Calculated properties

F$_{12}$ORb$_{2}$Zr$_{3}$ (R-3m); r²SCAN shifted to the HSE06 gap; refractive index at long wavelengths: 1.58; electronic permittivity: 2.49; refractive index at 589 nm: 1.59; birefringence at long wavelengths: 0.008; birefringence at 589 nm: 0.007; Abbe number: 71
In$_{2}$O$_{6}$Ra$_{3}$ (I4/mmm); r²SCAN; hole mass (in the ab plane): 0.82 m_e
Li7P3S11 (P-1); r²SCAN; energy above hull: 26 meV/atom; cohesive energy: 3.53 eV/atom; density: 1.93 g/cm³
As$_{4}$HfNi$_{2}$Pd$_{2}$Ti$_{2}$ (Pm); r²SCAN; electrons per atom (filled shells, Pd 4d): 9.1; band centre from the Fermi level (filled shells, Pd 4d): -4.19 eV; electrons per atom (filled shells, As 4s): 1.6; band centre from the Fermi level (filled shells, As 4s): -12.22 eV; electrons per atom (filled shells, As 4p): 3.8; band centre from the Fermi level (filled shells, As 4p): -4.35 eV
magnesium gallate (Cm); r²SCAN + spin-orbit coupling; valence spin splitting: 2 meV; conduction spin splitting: 0.00 meV
Ce$_{4}$In$_{21}$Pd$_{10}$ (C2/m); r²SCAN; nearest neighbours (Pd–In): 2.67 Å; nearest neighbours (Ce–In): 3.20 Å
BiMgPd$_{14}$ (P4/mmm); r²SCAN; field gradient Vzz (Mg): -0.35 ×10²¹ V/m²; field gradient's asymmetry (Mg): 0.00; quadrupole coupling size (Mg): 1.69 MHz; highest NQR line (Mg): 0.507 MHz; field gradient Vzz (Bi): -5.64 ×10²¹ V/m²; field gradient's asymmetry (Bi): 0.00
Cl$_{5}$CoCs$_{3}$ (I4/mcm); r²SCAN+U+rVV10; electron mass (in the ab plane): 45 m_e; electron mass (along c): 7.8 m_e
AlPd$_{2}$Zr$_{2}$ (P4/mbm); r²SCAN; plasma frequency: 3.66 eV; rms Fermi velocity: 4.21 ×10⁵ m/s; resistivity times mean free path: 16.3 ×10⁻¹⁶ Ω m²; lowest plasma frequency: 2.73 eV; highest plasma frequency: 5.03 eV; resistivity times mean free path along best axis: 9.29 ×10⁻¹⁶ Ω m²
Ba$_{8}$MgZn$_{2}$ (C2/m); r²SCAN; resistivity times mean free path along worst axis: 75.5 ×10⁻¹⁶ Ω m²; spin polarisation of current: 14 %
AsCK$_{2}$O$_{7}$P (P2$_{1}$/m); r²SCAN; electron density of states mass: 7.0 m_e; effective density of conduction states at 300 K: 4.7e+20 per cm³; distance to the next conduction band: 0.00 eV; hole mass: 1.2 m_e; hole density of states mass: 9.7 m_e; effective density of valence states at 300 K: 7.6e+20 per cm³
Zr2CoAu (P4/mmm); r²SCAN; sizes of spin moments (with spin-orbit coupling, Co): 1.67 μB